First-principles data

* C₂CoTh [Amm2, no. 38]: r2SCAN net magnetic moment μ 0.00 μB/atom